Computed values

Sr₂AuZn₃ [Fmmm], neutral point defect Auᵢ, 36-atom supercell by HISS → density of states within about 0.4 eV of the Fermi level 0.509 states/eV per atom
TiFeNiAl [F4̄3m], neutral point defect Fe_Ti, 32-atom supercell by r2SCAN meta-GGA → density of states within about 0.4 eV of the Fermi level 0.453 states/eV per atom, spin polarisation near the Fermi level 40.29 %, net spin moment of the cell 12 μB, largest spin moment on one atom 2.931 μB
Ti₂Co₃NiSiGe₃ [P1] by r2SCAN+rVV10 → density of states within about 0.4 eV of the Fermi level 0.697 states/eV per atom, energy of mixing from Ti2Co3NiSi4 and Ti2Co3NiGe4 in the C222 structure 0.599 meV/atom
CoIn₆ [P4/mmm], point defect Pb_In (site 2 of 3), substituted fraction x = 1/24 by v2-sregTM → density of states within about 0.4 eV of the Fermi level 0.631 states/eV per atom
Ba2SrAg6 [P6/mmm], Pb substituting for Ag, 5.56% Pb by TASK → density of states within about 0.4 eV of the Fermi level 0.368 states/eV per atom
ScPd₅In₄ [P4/mmm], neutral point defect Oᵢ, 40-atom supercell by DFT (PBEsol) → density of states within about 0.4 eV of the Fermi level 0.385 states/eV per atom
TaSn3S8 [P2/m], neutral S vacancy (site 4 of 4), 24-atom cell by HSE06+D3(BJ) → density of states within about 0.4 eV of the Fermi level 0.199 states/eV per atom
Hf₂TiTaN [P4/mmm], point defect Nb_Hf, substituted fraction x = 1/12 by DFT (PBEsol) → density of states within about 0.4 eV of the Fermi level 0.748 states/eV per atom
Ca₂ScPd₃As₄ [P4̄m2], neutral point defect Va_Pd (8-fold site), 40-atom supercell by DFT (PBEsol) → density of states within about 0.4 eV of the Fermi level 0.401 states/eV per atom
LaYAl₂ [Fm3̄m], neutral point defect Bᵢ, 32-atom supercell by r2SCAN meta-GGA → density of states within about 0.4 eV of the Fermi level 0.469 states/eV per atom
Ti₂Nb₃Ge₃ [P6₃/mcm], substitutional vanadium impurity at the Ti site, substituted fraction x = 1/8 by r2SCAN meta-GGA (remark: doubtful: the cells may differ in a second way, such as a distortion that only some of them made, so their differences needn't come from the stated change) → density of states within about 0.4 eV of the Fermi level 0.771 states/eV per atom
UB₂ (uranium diboride) [P6/mmm], neutral point defect Cᵢ, 36-atom supercell by r2SCAN meta-GGA → density of states within about 0.4 eV of the Fermi level 0.922 states/eV per atom
PtIn2 [Fm-3m], Hf substituting for Pt, 1 in 8 by DFT (PBEsol) → density of states within about 0.4 eV of the Fermi level 0.434 states/eV per atom
TiTaCr4 [F-43m], Mn substituting for Ti, 1 in 4 by r2SCAN+SOC → density of states within about 0.4 eV of the Fermi level 0.679 states/eV per atom, net spin moment of the cell 4.455 μB, largest spin moment on one atom 3.579 μB, largest orbital moment on one atom, in size 0.005 μB
ScPt₆Zn [P4/mmm], point defect Hg_Zn, substituted fraction x = 1/4 by r2SCAN meta-GGA → density of states within about 0.4 eV of the Fermi level 0.681 states/eV per atom
Au₃Ag₅In₄ [P3m1], neutral point defect Va_In (site 3 of 4), 48-atom supercell by DFT (PBEsol) → density of states within about 0.4 eV of the Fermi level 0.292 states/eV per atom
YRh₃Sn₂ [P6mm], neutral point defect Va_Sn, 36-atom supercell by r2SCAN meta-GGA → density of states within about 0.4 eV of the Fermi level 0.429 states/eV per atom
Hf₂ZrNbN₄ [I4̄m2], neutral point defect Va_N (next to 3 Hf, 1 Nb and 2 Zr), 32-atom supercell by HSE06 hybrid DFT → density of states within about 0.4 eV of the Fermi level 0.312 states/eV per atom
CoNi₂Sn₄ [R3̄m] by revTPSS → density of states within about 0.4 eV of the Fermi level 0.556 states/eV per atom
Fe6SiSnGe [P-6] by SCAN → density of states within about 0.4 eV of the Fermi level 0.497 states/eV per atom, spin polarisation near the Fermi level -58.71 %, largest spin moment on one atom 2.529 μB, energy of mixing from Fe6SiGe2 and Fe6SiSn2 in the P-62m structure 6.313 meV/atom
TiFe₆Sn₆ [P6/mmm], point defect In_Sn (site 1 of 3), substituted fraction x = 1/18 by DFT-LDA (remark: not the ground state) → density of states within about 0.4 eV of the Fermi level 0.986 states/eV per atom, spin polarisation near the Fermi level -25.52 %, net spin moment of the cell 38.78 μB, largest spin moment on one atom 2.090 μB
AgF3 [Im-3] by r2SCAN meta-GGA → density of states within about 0.4 eV of the Fermi level 0.243 states/eV per atom
NbRu₃Si₂ [P4/mmm], neutral point defect Ru_Si, 24-atom supercell by HSE06 hybrid DFT (remark: doubtful) → density of states within about 0.4 eV of the Fermi level 0.437 states/eV per atom
potarite (PdHg) [P4/mmm], Au substituting for Pd, 5% Au by WC → density of states within about 0.4 eV of the Fermi level 0.311 states/eV per atom
Y6ZrO12 [R-3], neutral Y vacancy, 38-atom cell by r2SCAN meta-GGA → density of states within about 0.4 eV of the Fermi level 0.672 states/eV per atom
V3Cr3Mn2 [Pmmm], neutral V vacancy (site 3 of 3), 32-atom cell by HSE06 hybrid DFT → density of states within about 0.4 eV of the Fermi level 0.538 states/eV per atom
A15 Nb₃Rh, point defect Pd_Nb, substituted fraction x = 1/24 by r2SCAN-L → density of states within about 0.4 eV of the Fermi level 0.914 states/eV per atom
Ba₃MgO [Pm3̄m], neutral point defect Va_Mg, 40-atom supercell by HSE06 hybrid DFT → density of states within about 0.4 eV of the Fermi level 0.714 states/eV per atom
Y₂Mo₂O₇ pyrochlore, point defect Bi_Mo, substituted fraction x = 1/8 by SOGGA → density of states within about 0.4 eV of the Fermi level 0.278 states/eV per atom, spin polarisation near the Fermi level 68.18 %, net spin moment of the cell 13 μB, largest spin moment on one atom 1.964 μB
Mg2ZrPt9 [P4/mmm], Ni substituting for Pt (site 1 of 4), 1 in 18 by HSE06 hybrid DFT → density of states within about 0.4 eV of the Fermi level 0.562 states/eV per atom
YPd9In2 [P4/mmm], Ni substituting for Pd (site 4 of 4), 1 in 18 by r2SCAN meta-GGA → density of states within about 0.4 eV of the Fermi level 0.592 states/eV per atom, spin polarisation near the Fermi level -13.09 %, net spin moment of the cell 1.205 μB, largest spin moment on one atom 0.850 μB
Ta₃V₂C₅ [R3̄m] by r2SCAN-L → density of states within about 0.4 eV of the Fermi level 0.451 states/eV per atom